First-principles data

formula  space group  case  theory  remark  result
PdSe$_2$  -  thin (11$\bar{2}$0)-oriented layer, thickness ~8 Å, Mo replacing the outermost Pd atoms  r2SCAN  -  DOS near E$_F$ (about ±0.2 eV) 0.676 states/eV per atom
tetragonal ZrTiSn(100)  P4/nmm, tetragonal  thickness t = 9.9 Å  HSE12  -  DOS near E$_F$ (about ±0.2 eV) 0.555 states/eV per atom
V2Mo  I4/mmm  -  LDA  -  DOS near E$_F$ (about ±0.2 eV) 1.187 states/eV per atom; mean magnitude of the group velocity on the Fermi surface 4.037 10⁵ m/s
orthorhombic SrMg$_2$Rh(001)  Cmcm, orthorhombic  thickness t = 16.0 Å  r²SCAN+SOC  -  DOS near E$_F$ (about ±0.2 eV) 0.464 states/eV per atom
Au3Ga2Al  Pmmn  (001) surface, 10.5 Å film  PBEsol  -  DOS near E$_F$ (about ±0.2 eV) 0.255 states/eV per atom
monoclinic La$_3$Ni$_4$Ga$_2$(010)  C2/m, monoclinic  thickness t = 8.4 Å  vdW-DF2  -  DOS near E$_F$ (about ±0.2 eV) 0.883 states/eV per atom
tetragonal LaRu$_2$GeP(100)  I4mm, tetragonal  thickness t = 6.2 Å  r2SCAN  -  DOS near E$_F$ (about ±0.2 eV) 0.737 states/eV per atom
monoclinic SrAgVTe$_3$(001)  P2$_1$/m, monoclinic  thickness t = 9.4 Å  LDA  -  DOS near E$_F$ (about ±0.2 eV) 0.608 states/eV per atom; spin polarization near the Fermi level 99.98 %; highest spin moment of any atom 2.375 μ_B
orthorhombic U$_2$TlSe$_6$(100)  Immm, orthorhombic  thickness t = 7.8 Å  LDA  -  DOS near E$_F$ (about ±0.2 eV) 1.938 states/eV per atom; spin polarization near the Fermi level 93.22 %; highest spin moment of any atom 2.074 μ_B
rhombohedral Ba$_2$PtPdGa$_6$(11$\bar{2}$0)  R$\bar{3}$m, rhombohedral  thickness t = 6.5 Å  PBEsol  -  DOS near E$_F$ (about ±0.2 eV) 0.557 states/eV per atom
tetragonal TaWMoSi$_6$(110)  I4mm, tetragonal  thickness t = 6.8 Å  HSE06  -  DOS near E$_F$ (about ±0.2 eV) 0.417 states/eV per atom
trigonal Co$_2$PtTe$_6$(11$\bar{2}$0)  P$\bar{3}$1m, trigonal  thickness t = 6.7 Å  PBEsol  doubtful  DOS near E$_F$ (about ±0.2 eV) 0.791 states/eV per atom
hexagonal Zr$_6$Ga$_2$Al(10$\bar{1}$0)  P$\bar{6}$2m, hexagonal  thickness t = 13.0 Å  PBEsol  -  DOS near E$_F$ (about ±0.2 eV) 1.437 states/eV per atom
Rh5Zn4Si  P4/mmm  (110) surface, 6.2 Å film  r²SCAN+SOC  -  DOS near E$_F$ (about ±0.2 eV) 0.698 states/eV per atom
cubic Cu$_2$P(111)  Fm$\bar{3}$m, cubic  thickness t = 12.5 Å  BLYP  -  DOS near E$_F$ (about ±0.2 eV) 0.450 states/eV per atom
hexagonal Ti$_4$C$_2$GeSn(11$\bar{2}$0)  P$\bar{6}$m2, hexagonal  thickness t = 7.8 Å  PBEsol  -  DOS near E$_F$ (about ±0.2 eV) 0.545 states/eV per atom
trigonal NiSiP$_2$  P3m1, trigonal  -  HSE06  -  DOS near E$_F$ (about ±0.2 eV) 0.243 states/eV per atom; mean magnitude of the group velocity on the Fermi surface 7.596 10⁵ m/s
orthorhombic Ca$_3$Ir$_2$Zn$_3$(001)  Cmcm, orthorhombic  thickness t = 22.2 Å  r²SCAN+SOC  -  DOS near E$_F$ (about ±0.2 eV) 0.303 states/eV per atom
TiNbNi2Zn2  -  (10-10) film, about 15 Å thick, with Co for the outermost Ni  PBEsol  -  DOS near E$_F$ (about ±0.2 eV) 0.775 states/eV per atom; spin polarization near the Fermi level 0.64 %
orthorhombic ZrNiSi$_2$(100)  Cmcm, orthorhombic  thickness t = 9.2 Å  HSE06  -  DOS near E$_F$ (about ±0.2 eV) 0.368 states/eV per atom
Zr5In  Cmmm  (010) surface, 6.8 Å film  HISS  -  DOS near E$_F$ (about ±0.2 eV) 1.520 states/eV per atom
monoclinic RaN$_2$(010)  C2/c, monoclinic  thickness t = 8.9 Å  rMS-RPBEl  -  DOS near E$_F$ (about ±0.2 eV) 0.586 states/eV per atom
hexagonal CoCu$_2$(11$\bar{2}$0)  P$\bar{6}$m2, hexagonal  thickness t = 4.9 Å  PBEsol  -  DOS near E$_F$ (about ±0.2 eV) 0.835 states/eV per atom; highest spin moment of any atom 1.838 μ_B
tetragonal CaPdCuGa$_2$  I$\bar{4}$m2, tetragonal  -  PBEsol  -  DOS near E$_F$ (about ±0.2 eV) 0.459 states/eV per atom; G$_H$ 14.61 GPa; VRH Young's modulus 41.24 GPa; elastic constant C$_{11}$ 108.7 GPa; elastic constant C$_{12}$ 43.07 GPa; elastic constant C$_{13}$ 84.40 GPa